Computed values

MEAM (force field) gives Fe10CoNi [P-1] a bulk modulus of 181 GPa.

r2SCAN predicts that the Cr-Al compound CrAl4 [I4/m] (remark: doubtful: it relaxed to a cell whose proportions differ from the given one's by over 8%) has a bulk modulus of 87 GPa.